Calculated properties

pair of neutral Ne and S atoms in vacuum, ΔE = E_pair − ΣE_atom, lowest electronic state identified by scalar-relativistic ωB97M-V (remark: not checked against measurements) -> interatomic potential at 0.8 Å 87.17 eV, interatomic potential at 0.9 Å 52.19 eV, interatomic potential at 1 Å 32.14 eV, interatomic potential at 1.1 Å 20.32 eV, interatomic potential at 1.2 Å 13.17 eV, interatomic potential at 1.3 Å 8.770 eV